First-principles data

Ti8Ga4Ge12H [Cm, no. 8], NSP calculation
functional: r2SCAN meta-GGA
E_form: -0.4 eV per atom

Na4CuCl5 [P3m1, no. 156]
functional: r2SCAN meta-GGA
E_form: -1.8 eV per atom

CaRh2Zn3 [P6/mmm, no. 191]
functional: DFT (PBEsol)
E_form: -0.4 eV per atom

InO(NO3) [Pcca, no. 54]
functional: rev-vdW-DF2
E_form: -0.9 eV per atom

PtGe5As2 [P-1]
functional: r2SCAN+rVV10
E_form: -0.1 eV per atom

Sr3SnO [P63/mmc, no. 194]
functional: r2SCAN meta-GGA
E_form: -1.7 eV per atom

Ba2Sc12Pd10CuSb12S2 [P-4m2, no. 115]
functional: r2SCAN meta-GGA
E_form: -1.2 eV per atom

NaCuTa2N4 [P-3m1, no. 164]
functional: r2SCANh
E_form: -0.9 eV per atom

LuTi30C31 [R-3, no. 148]
functional: DFT (PBEsol)
E_form: -0.9 eV per atom

WAs2Te2 [P3m1, no. 156]
functional: optB86b-vdW
E_form: 0.0 eV per atom

BaLaCuZnSi2 [P3m1, no. 156]
functional: r2SCAN meta-GGA
E_form: -0.6 eV per atom

orthorhombic GeS [Pnma]
functional: HSE06 hybrid DFT
E_form: -0.2 eV per atom
lab value: formation enthalpy -69 kJ/mol (298 K)

Na7O(O2)(PO4) [P213, no. 198]
functional: r2SCAN meta-GGA
E_form: -1.8 eV per atom

Gd8AgGa7O24 [P1, no. 1]
functional: r2SCAN meta-GGA
E_form: -2.8 eV per atom

Li4Ca4Si2S5 [P-3m1]
functional: r2SCAN meta-GGA
E_form: -1.7 eV per atom

Sm(HCO2)3 [R3m, no. 160]
functional: r2SCAN+rVV10
E_form: -1.6 eV per atom

Ti2Rh6B [Fm-3m, no. 225]
functional: r2SCAN meta-GGA
E_form: -0.7 eV per atom

PdCu47Ge6 [P1, no. 1]
functional: r2SCAN meta-GGA
E_form: 0.0 eV per atom

scheelite-type YVO4 [I41/a]
functional: r2SCAN meta-GGA
E_form: -3.3 eV per atom

CsGaTe2 [C2/c, no. 15]
functional: r2SCAN+rVV10
E_form: -0.9 eV per atom

Cu5Sn4Sb2 [P-3m1, no. 164]
functional: r2SCAN meta-GGA
E_form: 0.0 eV per atom

PdAl [Pnma, no. 62]
functional: r2SCAN meta-GGA
E_form: -0.8 eV per atom
lab value: PdAl (phase not stated): formation enthalpy -180 kJ/mol

BeAs2O6 [C2/c, no. 15]
functional: r2SCAN+rVV10
E_form: -1.6 eV per atom

Sc2Hf4GeSe12 [C2/m, no. 12]
functional: r2SCAN meta-GGA
E_form: -1.5 eV per atom